Calculated properties

[LDA] CeOSe (space group F-43m) (remark: doubtful): electron effective mass = 3.59 electron masses
[PBE] GaIn2BP4 (space group Pm), sheared by +3% between the [010] and [001] axes (remark: doubtful: the gap is so narrow that the bands may be inverted): electron effective mass = 0.16 electron masses
[optB88-vdW] α-quartz SiO2 (space group P3221), at 4 GPa: electron effective mass = 0.49 electron masses; vs observed: SiO2 (amorphous): electron mass = 0.5 m_e (film, tunnelling effective mass, thermally grown thin oxide, Fowler-Nordheim tunnelling)
[LDA] AgTaO3 (silver tantalum oxide) (space group Pm-3m), same cell size and shape as KTaO3: electron effective mass = 0.32 electron masses
[r²SCAN] Zn4SiGe3N8 (space group P1), uniaxial [010] strain of -2.4%: electron effective mass = 0.24 electron masses
[LAK] Cd2TiSnO6 (cadmium titanium tin oxide) (space group R3), +2% (0001) biaxial strain: electron effective mass = 0.37 electron masses
[PBE] RbAlSiO4 (space group P6_3): electron effective mass = 0.46 electron masses
[LDA] MgBi2TiO6 (space group R3), +1.6% biaxial strain in the (0001) plane: electron effective mass = 0.90 electron masses
[PBE] rock-salt SrS (space group Fm-3m): electron effective mass = 0.43 electron masses
[PBEsol] AgAlPt3O8 (silver aluminum platinum oxide) (space group R3m): electron effective mass = 1.08 electron masses
[r²SCAN] TlPbBr3 (space group Pm-3m): electron effective mass = 0.61 electron masses
[PBE] cubic BaTiO3 (space group Pm-3m), +2% uniaxial strain along [001]: electron effective mass = 0.62 electron masses; vs observed: BaTiO3 (P4mm): electron mass = 6.5 m_e (n-type)
[LDA] In2Ga3Al3N8 (space group Pm), +0.5% biaxial strain in the (100) plane: electron effective mass = 0.19 electron masses
[r²SCAN] LaAgOSe (space group P3m1) (remark: doubtful: the gap is so narrow that the bands may be inverted): electron effective mass = 0.17 electron masses
[PBE+D3(BJ)] GeSnS3Se (space group P3m1), on the lattice of TiSnS3Se (remark: doubtful: the gap is so narrow that the bands may be inverted): electron effective mass = 0.38 electron masses
[PBE+D3] Ga3AlP3As (space group Cm): electron effective mass = 0.12 electron masses